compound & system & theory & remark & result \\
\hline
Ta-doped anatase TiO₂ (I41/amd) with 6.25% of the Ti sites substituted (1.8×10²¹ cm⁻³) & regularly spaced neutral dopants, constrained to the pristine r2SCAN cell, no SO coupling & TASK on r2SCAN geometries & not checked against measurements & Fermi level referenced to the CBM in the charged, jellium-compensated undoped cell with as many conduction electrons 0.435 eV \\
BP (F-43m) with S on 3.12% of the P sites (1.3×10²¹ cm⁻³) & periodic array of neutral dopants, at the undoped r2SCAN lattice, no spin-orbit coupling & TASK on r2SCAN geometries & not checked against measurements & Fermi level position with respect to the conduction band edge (EF − Ec) 0.304 eV \\
BP (F-43m) with a substitutional germanium concentration of 1.3×10²¹ cm⁻³ (3.12% of the boron sublattice) & regularly spaced neutral dopants, constrained to the pristine r2SCAN cell, no SO coupling & TASK on r2SCAN geometries & not checked against measurements & Fermi level position with respect to the conduction band edge (EF − Ec) 0.288 eV \\